Computed values

Compound; Space group; Theory; Elastic constant C12 [GPa]; Elastic constant C44 [GPa]; Largest spin moment on one atom [μB]; Poisson's ratio (Hill average); Longitudinal speed of sound in a polycrystal [km/s]; Transverse speed of sound in a polycrystal [km/s]
RuCoSi (ruthenium cobalt silicide); #216; PBEsol; 192.2; 41.79; 0.865; 0.409; 5.982; 2.342